Simulation summary

crystal & symmetry & case & experimental value & theory & result \\
\hline
β-cristobalite AlPO4 & F-43m & - & AlPO4 (phase not stated): formation enthalpy = -1733.8 kJ/mol, or -2.9949 eV/atom (single crystal, 298 K) & HSE06 & heat of formation -2.77 eV/atom \\
tetragonal LiAgAl2Se4 & I-42m, tetragonal & +1.8% shear strain between [110] and [001] & - & HSE06 & calculated VBM–CBM gap 2.57 eV \\
orthorhombic WTi3N4 & Cmm2, orthorhombic & on the lattice of WMo3N4 & - & PBEsol & ρ(300 K) 63.0 μΩ-cm \\
orthorhombic La2S2Te & Immm, orthorhombic & - & - & TASK & calculated direct gap E_g,dir 3.349 eV \\